Simulation summary

4H-CSi, (Si_C + B_C) complex, 4H polytype, charge 0, spin 1/2, on the quasi-cubic site of C and the quasi-cubic site of C, about C1 symmetry, nucleus: Si with 4 C at 1.88 to 1.89 Å, 4.78 Å from the atom with the most spin / DD-PBE0 on HSE06 geometries (remark: the isotropic part lacks core polarization) / isotropic ²⁹Si hyperfine parameter A_iso: -9.69 MHz / ²⁹Si anisotropic hyperfine parameter b (with A∥ = a + 2b): -1.86 MHz